[DD-r²SCAN] monoclinic hafnium oxide (P21/c), ruthenium-on-hafnium substitution (Ru_Hf), overall spin moment 0 μB when the defect charge is -2, 1 μB when it is -3 (remark: a lower electronic state was found; one charge is never the lowest (negative U); the carrier changes its orbital on the way; one vibration describes it poorly; the host also self-traps holes; from an extrapolated curve; such barriers missed their lab check, and real ones can be far lower): classical hole trapping barrier from configuration-coordinate potential energy curves, defect charge -3 before capture = 1.94 eV, activation barrier for capture of a hole at charge -3, Marcus model = 1.18 eV